## Gd5As2O10Br (space group C2/m, #12)
DFT-r2SCAN results
Br quadrupolar coupling constant C_Q (absolute value): 71.3 MHz
highest-frequency Br NQR line: 36.6 MHz

## Ca4InGeN2 (space group Amm2, #38)
DFT-r2SCAN results
Ge quadrupolar coupling constant C_Q (absolute value): 52.6 MHz
highest-frequency Ge NQR line: 8.77 MHz

## Sc12Cu6In (space group Im-3, #204)
DFT-r2SCAN results
Cu quadrupolar coupling constant C_Q (absolute value): 40.2 MHz
highest-frequency Cu NQR line: 23.0 MHz
electric field gradient (EFG) V_zz at indium nuclei: 0.00 ×10²¹ V/m²

## CrCo2Rh9 (space group P4/mmm, #123)
DFT-r2SCAN results
Co quadrupolar coupling constant C_Q (absolute value): 36.3 MHz
highest-frequency Co NQR line: 7.78 MHz

## Li4AlSbO6 (space group C2, #5)
DFT-r2SCAN results
Sb quadrupolar coupling constant C_Q (absolute value): 38.3 MHz
highest-frequency Sb NQR line: 10.6 MHz

## Cu[B(OH)4]Cl (space group P4/n, #85)
r2SCAN+U results
Cl quadrupolar coupling constant C_Q (absolute value): 2.88 MHz
highest-frequency Cl NQR line: 1.44 MHz

## HfZrCuGe4 (space group Cmcm, #63)
DFT-r2SCAN results
Zr quadrupolar coupling constant C_Q (absolute value): 0.846 MHz
highest-frequency Zr NQR line: 0.233 MHz
electric field gradient (EFG) V_zz at copper nuclei: 1.42 ×10²¹ V/m²
η_Q(Cu): 0.01
Cu quadrupolar coupling constant C_Q (absolute value): 7.57 MHz
highest-frequency Cu NQR line: 3.79 MHz

## Mg7Pd2In2 (space group Immm)
DFT-r2SCAN results
In quadrupolar coupling constant C_Q (absolute value): 88.8 MHz
highest-frequency In NQR line: 14.6 MHz

## Y2Ga2GeSi (space group Amm2)
DFT-r2SCAN results
Ge quadrupolar coupling constant C_Q (absolute value): 42.4 MHz
highest-frequency Ge NQR line: 6.51 MHz
electric field gradient (EFG) V_zz at silicon nuclei: 3.47 ×10²¹ V/m²
η_Q(Si): 0.79

## HfMnAs2 (space group P-3m1, #164)
DFT-r2SCAN results
Mn quadrupolar coupling constant C_Q (absolute value): 12.4 MHz
highest-frequency Mn NQR line: 3.71 MHz

## Sr3PdIn3Ge2 (space group P-62m, #189)
DFT-r2SCAN results
In quadrupolar coupling constant C_Q (absolute value): 184 MHz
highest-frequency In NQR line: 30.5 MHz
electric field gradient (EFG) V_zz at germanium nuclei: -17.3 ×10²¹ V/m²
η_Q(Ge): 0.00
Ge quadrupolar coupling constant C_Q (absolute value): 81.8 MHz
highest-frequency Ge NQR line: 13.6 MHz

## V2Co2Ir2ZnAl (space group P-4m2, #115)
DFT-r2SCAN results
Zn quadrupolar coupling constant C_Q (absolute value): 0.538 MHz
highest-frequency Zn NQR line: 0.161 MHz
electric field gradient (EFG) V_zz at aluminum nuclei: -0.06 ×10²¹ V/m²
η_Q(Al): 0.00
Al quadrupolar coupling constant C_Q (absolute value): 0.209 MHz
highest-frequency Al NQR line: 0.063 MHz